Calculated properties

Within r2SCAN meta-GGA, Cu in solid solution in RuTi (Pm-3m) (element-rich limits at μi = μi(pure element) or where a vacancy formation energy reaches zero, other compounds neglected) (remark: this method missed its lab check; may not be converged with the cell's size; this route is in doubt) is found to have an equilibrium activation energy for diffusion by the Ti vacancy mechanism, relative to its most stable site (Ru-rich limit) of 5.16 eV and an activation energy for Ti-vacancy-mediated diffusion at equilibrium under Ti-rich conditions, referenced to the most stable site of 8.76 eV. a free pair of neutral zinc and platinum atoms (lowest-energy electronic solution found, vs. two non-interacting atoms) was studied in scalar-relativistic CCSD(T) (remark: not checked against measurements; lacks spin-orbit coupling, which matters here; less sure, as one determinant describes the pair poorly), where its V(r = 2.2 Å) equals -1.452 eV.